DFT results

Formula	Symmetry	Case	Theory	Remark	Result	measured
W2Ta	No. 69	(001) facet, 6.8 Å film	PW91	doubtful: it includes the strain energy of another functional's geometry	specific surface energy 3.18 J m-2	-
ordered W0.5Mo0.5N	No. 156	point defect V_W^×, 36-atom cell, from the pure elements	PET-OMAD-S (machine-learned potential)	-	formation energy E_f 2.46 eV	-
Pd4Pt2GeSi2	No. 38	(110) facet, 6.9 Å film	GGA-PBE	-	mean distance to the closest neighbouring atom 2.392 Å; slab thickness between the outermost nuclei 6.263 Å; smallest interatomic separation 2.320 Å	-
ZB InP	-	-	LDA	-	largest normal-mode wavenumber at the simulation cell's Brillouin-zone center 325.0 cm⁻¹	-
BaSrTi2O6	Fm-3m	-	GW (G0W0 from PBE)	-	calculated band gap 3.15 eV	Ba0.5Sr0.5TiO3 (alloy, Pm-3m): optical gap 3.05 eV (film, spin-coated at 5500 rpm on Si, annealed at 850 C, Tauc plot from reflectance)
Ga3AlN4	Cm	-	LDA	-	calculated maximum bandgap in the neighbourhood of the Fermi energy 2.344 eV; calculated HOMO-LUMO gap 2.344 eV	Al0.25Ga0.75N (alloy): optical gap 4.2 eV (film, nanostructure, 10 K, approximate absorption edge, waveguide layer in GaN quantum dot heterostructure, photoluminescence excitation)
Sb2Se3	No. 62	-	PBE0	-	calculated band gap 1.94 eV	band gap 1.2 eV (orthorhombic)
GaAl2NP2	No. 156	(11-20) facet, 5.5 Å film	GGA-PBE	-	E_vac − E_VBM 5.20 eV	-
dhcp Al	-	-	LDA	doubtful	N(E) within ~0.4 eV of EF 0.444 states/eV per atom	-
NbTaTiC3	No. 44	(010) facet, 4.4 Å film	GGA-PBE	-	N(E) within ~0.2 eV of EF 0.435 states/eV per atom	-
La4MnFe3Si4	I-42m	-	GGA-PBE	doubtful: it includes the strain energy of another functional's geometry	E_mix (ref. LaFeSi and LaMnSi, both P4/nmm) 7.756 meV atom⁻¹	-
GdRbSe2	No. 166	(11-20) facet, 4.2 Å film	GGA-PBEsol	-	electron affinity (EA) 3.19 eV	-